Simulation summary

| Compound | Space group | System | Theory | Remark | Result |
|---|---|---|---|---|---|
| CaVZnF6 | P312 | +3.6% (0001) biaxial strain | MACE-MPA-0 (machine-learned potential) | without LO-TO splitting | ω_max(Γ) 407 cm^-1 |
| Ba2RhVO6 | Fm-3m | - | DFT-PBEsol | - | VRH Poisson's ratio 0.284; speed of sound (longitudinal, polycrystalline) 6.549 km s⁻¹; transverse sound velocity vt of the polycrystalline aggregate 3.595 km s⁻¹; θD from the mean sound velocity 519.2 K |